Calculated properties

TlBi$_{25}$O$_{39}$ (space group P1) by r²SCAN+rVV10 => maximum acousto-optic figure of merit M$_{2}$ for longitudinal waves 14.21 10⁻¹⁵ s³/kg, maximum Brillouin figure of merit n⁷p²/(ρv) 358 10⁻⁹ m² s/kg, pressure dependence of the mean index of refraction d⟨n⟩/dP 16.27 10⁻³ per GPa, largest stress-optical coefficient 2.50 per TPa
pyrite-type CdS$_{2}$ by r²SCAN+rVV10 => maximum acousto-optic figure of merit M$_{2}$ for longitudinal waves 4.12 10⁻¹⁵ s³/kg, maximum Brillouin figure of merit n⁷p²/(ρv) 174 10⁻⁹ m² s/kg, pressure dependence of the mean index of refraction d⟨n⟩/dP 4.40 10⁻³ per GPa, largest stress-optical coefficient 13.23 per TPa